Calculated properties

β-silicon nitride, titanium-vacancy pair (Ti_Si–V_N), charge -2, spin 1/2, on the N site with 3 Si at a mean 1.74 Å, about Cs symmetry, nucleus: Si with 4 N at 1.67 to 1.76 Å, 3.2 Å from the atom with the most spin, mean of 2 alike
functional: hybrid DFT (HSE06)
remark: the isotropic part lacks core polarization
²⁹Si isotropic hyperfine coupling constant: -7.39 MHz
²⁹Si dipolar hyperfine coupling T (A∥ = a_iso + 2T): -0.55 MHz

an O vacancy with added H near the interface of SiO2 on the polar faces of 4H-SiC, 0.9 Å into the amorphous SiO2 from interface 1, the Si face, (0001), of 4H-SiC against SiO2
functional: hybrid DFT (HSE06)
remark: one site in one model; the passivant doesn't stay bonded at the defect
integrated spin density in charge state +2: 1 Bohr magnetons
shortest bond length of the H atom, to O, charge state +2: 1.003 Å
net atomic charge on the H atom from IAO population analysis, charge state +2: 0.41 e
largest Hirshfeld atomic magnetic moment, on Si, in charge state +2: 0.56 Bohr magnetons

Si0.5Ge0.5(100)-(2×1), with one H on each dimer atom, reacted SOCl2 (split into ClOS (on Si) and Cl (on Ge)), coverage 0.82 per nm²
functional: r2SCAN on r2SCAN+rVV10 geometries
remark: one random arrangement of the alloy; other products may be lower
adsorbate-induced vacuum level shift relative to the adsorbate-free surface: 0.49 eV

ZnO (wurtzite), (0001) film, εxx = εyy = -1%
functional: DFT-PBEsol
remark: not checked against measurements
cell parameter a: 3.197 Å
cell parameter c: 5.266 Å

neutral Cr atom interacting with a neutral I atom in vacuum, pair energy minus the sum of the isolated-atom energies, lowest state found
functional: scalar-relativistic LDA
remark: not checked against measurements
interaction potential at an internuclear distance of 0.7 Å: 635.9 eV
interaction potential at an internuclear distance of 0.8 Å: 397.9 eV
interaction potential at an internuclear distance of 0.9 Å: 258.8 eV
interaction potential at an internuclear distance of 1 Å: 169.4 eV
interaction potential at an internuclear distance of 1.1 Å: 110.1 eV
interaction potential at an internuclear distance of 1.2 Å: 71.90 eV

breaking of the germanium-germanium bond in GeH2F-GeH3 (a molecular model of germanium) by the OH⁻ ion in water, 3 added explicit waters, c(etchant) = 1 mol/L, along the associative path
functional: ωB97M-V/C-PCM//B3LYP-D4
remark: this method missed its lab check; no saddle was found, so a constrained structure stands in for it
ΔG_TS2 (Ge-Ge breaking, T = 25 °C, relative to the free reactants): 57.2 kJ mol⁻¹

dissociation of adsorbed CH3CHCH2 into adsorbed CH2CHCH2 and H on the Co/Si-terminated CoSi2(110) surface
functional: harmonic transition-state theory on r2SCAN+rVV10//rev-vdW-DF2
remark: the same calculation in rev-vdW-DF2 missed its lab check on barriers
200 °C forward rate constant, log10(k/s⁻¹): 5.8
300 °C forward rate constant, log10(k/s⁻¹): 7.0
400 °C forward rate constant, log10(k/s⁻¹): 7.9
log10 of the reverse rate constant in s⁻¹ at 300 °C, per site at unit coverages: 8.2
log10 of the reaction probability per incident gas molecule at 300 °C: 0.0

unmodified Cu2O (111) surface, ordered monolayer of the thiol C6H6S (R-SH → RS* + H*, R = phenyl, H* on a surface anion), coverage 4.84 molecules nm⁻², 3 per surface cell
functional: rev-vdW-DF2
remark: this kind of calculation missed its lab check; a non-stoichiometric surface may be more stable; the molecules pull a cation off the surface, and may etch it
monolayer thickness d between the uppermost atoms of the uncoated substrate and of the molecules, neglecting H: 5.5 Å